First-principles data

According to r²SCAN, MnPd2Li (Fm-3m) has a net spin moment of 1.16 μ_B/atom.
At the GGA-PBEsol level, HfW2N3 (P21/m) shows a theoretical energy band gap of 0.00 eV.
According to r²SCAN, SrTa7O9 (P4/mmm) has a K_0 of 237 GPa.
According to HSE06, CrMnAl (I4mm) (remark: doubtful: it includes the strain energy of another functional's geometry) has a formation energy from the elements of 0.74 eV/atom.
According to HSE06+D3, C3H5NTe2 (P-1) (at 1 GPa) has a theoretical energy band gap of 2.66 eV.
At the GGA-PBEsol level, InAl6Sb7 (R3) shows a hole effective mass m_h* harmonically averaged over directions of 0.155 m_0.
According to PET-OMat-S+D3(BJ) (machine-learned potential), C3H6N8 (P-1) (-1% equibiaxial strain in (001)) has a strain energy of 0.284 meV per atom and an average in-plane stress (tensile positive) of -0.554 GPa.
According to rev-vdW-DF2, GaBr2I (C2/m) (at 2 GPa) has an electron effective mass m* of 0.40 m_0.